[r2SCAN meta-GGA] hexagonal YCuPb (#194): heat of formation = -0.47 eV atom⁻¹
[DFT-LDA] orthorhombic Fe7Ni (#47) (remark: doubtful: it includes the strain energy of another functional's geometry): heat of formation = 0.03 eV atom⁻¹
[HSE06 hybrid DFT] PdAgSn6 (P-1): heat of formation = -0.06 eV atom⁻¹
[vdW-DF3-opt2] triclinic Hf2Zr2RuRh3 (#1) (remark: doubtful: it includes the strain energy of another functional's geometry): heat of formation = -0.80 eV atom⁻¹
[DFT (PBEsol)] triclinic BaAgAuSiTe3Se (#1): heat of formation = -0.55 eV atom⁻¹
[rVV10] monoclinic Au4Ag2Bi3 (#12) (remark: doubtful: it includes the strain energy of another functional's geometry): heat of formation = 0.11 eV atom⁻¹
[rVV10] trigonal Pd2VMo2Se10 (#164): heat of formation = -0.32 eV atom⁻¹
[TM] rhombohedral Sc4PtCu2Ga (#166) (remark: doubtful: it includes the strain energy of another functional's geometry): heat of formation = -0.59 eV atom⁻¹
[r2SCAN meta-GGA] Pt3CuGe6 (R-3m): heat of formation = -0.24 eV atom⁻¹
[DFT-LDA] tetragonal CoNi (#129): heat of formation = 0.00 eV atom⁻¹
[vdW-DF-cx] AgBiTe2 (R-3m), started as R-3m: heat of formation = -0.10 eV atom⁻¹
[r2SCAN meta-GGA] tetragonal SrAg6Sn2 (#123): heat of formation = -0.18 eV atom⁻¹